Simulation summary

According to mTASK, tetragonal Ca2GaNbO6 (space group #87) (remark: doubtful) has an orientationally averaged effective hole mass (harmonic average) of 1.958 mₑ. At the HSE06+D3 level, 3R-Lu2CCl2 shows a theoretical direct gap E_g,dir of 1.912 eV and an orientationally averaged effective hole mass (harmonic average) of 0.947 mₑ.